## LaAsO4 (space group I41/amd), on the lattice of LaVO4
DFT (PBEsol) results
theoretical band gap: 4.06 eV

## cadmium carbodiimide (space group R3̄m)
HSE06 hybrid DFT results
theoretical band gap: 3.63 eV